Computed values

According to r2SCAN, SrCu$_4$Sn$_{12}$ in Im$\bar{3}$ has a density of states at the Fermi level of 0.41 per eV per atom.